First-principles data

Within PET-OMAD-S (machine-learned potential), trigonal GaAl₃AsSb₃ (P3m1) is found to have a B0 of 53 GPa.

orthorhombic Zr₂MgIn (Pmmm) was studied in GGA-PBEsol, where its B0 equals 88 GPa.

BeZnGe2Bi4 (I-4) was studied in PET-OMat-S (machine-learned potential), where its B0 equals 41 GPa.

Within GGA-PBEsol, orthorhombic HgTe (Pmmn) is found to have a B0 of 18 GPa. In the lab, HgTe (4-coordinated) shows a bulk modulus of 42.3 GPa.

Within MACE-MPA-0 (machine-learned potential), trigonal Mg₃Cd₃S₄Te₂ (P3m1) is found to have a B0 of 44 GPa.

Within GGA-PBEsol, hexagonal ThTl₂F₆ (P-62m) is found to have a B0 of 52 GPa.

Within MACE-MPA-0 (machine-learned potential), Mg2CdZn2O5 (I-4m2) is found to have a B0 of 108 GPa.

orthorhombic Ag₂Cu₂Al₇In (Fmm2) was studied in PET-OMat-S (machine-learned potential), where its B0 equals 79 GPa.

cubic AuSnSb (P2₁3) was studied in HSE, where its B0 equals 79 GPa.

rhombohedral KBa₂TlI₆ (R3) was studied in GGA-PBEsol, where its B0 equals 13 GPa.

ZnCdI4 (P2221) was studied in PET-MAD-S 1.6 (machine-learned potential), where its B0 equals 9 GPa.

monoclinic TaTiMo₁₀ (C2/m) was studied in GGA-PBEsol, where its B0 equals 260 GPa.

Within PET-OMAD-S+D3(BJ) (machine-learned potential), tetragonal Cu₂TlAlTe₄ (I-42m) is found to have a B0 of 55 GPa.

monoclinic GdGeO (C2/m) was studied in SevenNet-l3i5 (machine-learned potential), where its B0 equals 95 GPa.

cubic Cu₄AlSn (F-43m) was studied in PET-MAD-S 1.6 (machine-learned potential), where its B0 equals 112 GPa.

Within GFN1-xTB (tight binding), monoclinic Ga₂Al₂P₃Sb (C2) is found to have a B0 of 70 GPa.

Within SevenNet-0 (machine-learned potential), tetragonal LaScPt₂Zn (I-4m2) is found to have a B0 of 101 GPa.

Within SevenNet-0 (machine-learned potential), monoclinic Rb₂HOCl (P2₁/m) is found to have a B0 of 14 GPa.

monoclinic LuWN₃ (Pm) was studied in GGA-PBEsol, where its B0 equals 146 GPa.

MgCd2HgSe4 (P3m1) was studied in PET-MAD-S 1.6+D3(BJ) (machine-learned potential), where its B0 equals 50 GPa.

Within PET-MAD-S 1.6 (machine-learned potential), CdHgZn6Se8 (P3m1) is found to have a B0 of 56 GPa.

rhombohedral RbCd₄P₂As (R-3m) was studied in PBEsol+D3(BJ), where its B0 equals 49 GPa.

tetragonal LuInN₂ (I4₁/amd) was studied in r²SCAN, where its B0 equals 183 GPa.

orthorhombic CsBrF₂ (Pnnm) was studied in GGA-PBEsol, where its B0 equals 12 GPa.

Within PET-OMat-S (machine-learned potential), orthorhombic MnAu₅ (Cmmm) is found to have a B0 of 128 GPa.

Within PET-OMat-S (machine-learned potential), tetragonal HfNbZn₆ (P4/mmm) is found to have a B0 of 103 GPa.

Sc6CoNi3Zn2 (I4mm) was studied in GGA-PBEsol, where its B0 equals 106 GPa.

tetragonal Cs₂AlCl₅ (P4/mmm) was studied in PBEsol+D3(BJ), where its B0 equals 19 GPa.

InGaAl3P5 (Imm2) was studied in GFN1-xTB (tight binding), where its B0 equals 71 GPa.

orthorhombic Rb₂AuBr (Cmcm) was studied in GGA-PBEsol, where its B0 equals 13 GPa.

tetragonal MgPd₅As (P4/mmm) was studied in GGA-PBEsol, where its B0 equals 158 GPa.

triclinic AuBiW₂O₈ (P-1) was studied in GGA-PBEsol, where its B0 equals 94 GPa.